Simulation summary

formula  space group  system  functional  remark  result
LaRhGe3  I4mm  (100) surface, 8.9 Å film  r²SCAN  doubtful  DOS near E_F (about ±0.2 eV) 0.434 states/eV per atom
Ru  Fm-3m  (111) surface, 10.9 Å film  GGA-PBEsol  -  DOS near E_F (about ±0.2 eV) 1.240 states/eV per atom
niobium monoxide  -  film, in (110) orientation,, thickness ≈ 8 Å  r²SCAN  -  DOS near E_F (about ±0.2 eV) 0.652 states/eV per atom
TaTiS2Se2  C2/m, No. 12  two-dimensional (2D) nanosheet, 1-layer slab  GGA-PBE  -  DOS near E_F (about ±0.2 eV) 0.451 states/eV per atom
Ag  -  (10-10) film, about 7 Å thick  LDA (VWN)  doubtful  DOS near E_F (about ±0.2 eV) 0.267 states/eV per atom
MoFe2B4  -  film, in (001) orientation,, about 12 Å thick, with osmium in place of the outermost iron  r²SCAN  -  DOS near E_F (about ±0.2 eV) 0.370 states/eV per atom; spin polarization near the Fermi level -29.52 %; largest single-site spin moment (m_max) 0.993 μ_B
θ-tantalum mononitride(11-20) slab  -  d_slab = 8.8 Å  revPBE  -  DOS near E_F (about ±0.2 eV) 0.502 states/eV per atom
HfPtSe3Te  Pm  sheet, 1 layer  GGA-PBEsol  doubtful  DOS near E_F (about ±0.2 eV) 0.160 states/eV per atom
B2NAs(010) slab  C2/m, No. 12  d_slab = 4.0 Å  GGA-PBEsol  -  DOS near E_F (about ±0.2 eV) 0.197 states/eV per atom
LiAg2(001) slab  P2/m, No. 10  d_slab = 6.7 Å  PBE+D3  doubtful  DOS near E_F (about ±0.2 eV) 0.320 states/eV per atom
TiSiGe(110) slab  F222, No. 22  d_slab = 4.2 Å  GGA-PBEsol  doubtful  DOS near E_F (about ±0.2 eV) 0.454 states/eV per atom
NdRh2Si2(100) slab  I4/mmm, No. 139  d_slab = 8.0 Å  GGA-PBEsol  -  DOS near E_F (about ±0.2 eV) 0.538 states/eV per atom
hcp lanthanum(0001) slab  -  d_slab = 11.9 Å  GGA-PBEsol  -  DOS near E_F (about ±0.2 eV) 1.930 states/eV per atom
PdZrWS6  Cm  sheet, 1 layer  WC  -  DOS near E_F (about ±0.2 eV) 0.226 states/eV per atom
NaIn  Pm-3m  -  GGA-PBE  -  DOS near E_F (about ±0.2 eV) 0.522 states/eV per atom; Fermi velocity averaged over the Fermi surface 10.56 10⁵ m/s
K  Im-3m  (001) surface, 10.4 Å film  AM05  doubtful  DOS near E_F (about ±0.2 eV) 1.069 states/eV per atom
TaNbC2(10-10) slab  R-3m, No. 166  d_slab = 5.4 Å  GGA-PBEsol  -  DOS near E_F (about ±0.2 eV) 0.387 states/eV per atom
fluorite-type cobalt disilicide  -  -  DFT-LDA  -  DOS near E_F (about ±0.2 eV) 0.336 states/eV per atom; Fermi velocity averaged over the Fermi surface 7.658 10⁵ m/s
MnFe6(100) slab  C2/m, No. 12  d_slab = 8.9 Å  GGA-PBE  -  DOS near E_F (about ±0.2 eV) 1.085 states/eV per atom; spin polarization near the Fermi level 9.61 %; largest single-site spin moment (m_max) 2.724 μ_B
HfSeTe  P3m1, No. 156  two-dimensional (2D) nanosheet, 1-layer slab  DFT-LDA  -  DOS near E_F (about ±0.2 eV) 0.248 states/eV per atom
osbornite (titanium mononitride)  -  (001) slab, d_slab = 12.6 Å  GGA-PBEsol  -  DOS near E_F (about ±0.2 eV) 0.347 states/eV per atom
Ni2GeSi(001) slab  P2_1/m, No. 11  d_slab = 11.3 Å  GGA-PBEsol  -  DOS near E_F (about ±0.2 eV) 0.429 states/eV per atom
TiZrCN(110) slab  P4/mmm, No. 123  d_slab = 11.2 Å  DFT-LDA  -  DOS near E_F (about ±0.2 eV) 0.364 states/eV per atom
copper(II) oxide  P4_2/mmc, No. 131  -  PBE+D3(BJ)  -  DOS near E_F (about ±0.2 eV) 0.530 states/eV per atom; Fermi velocity averaged over the Fermi surface 3.127 10⁵ m/s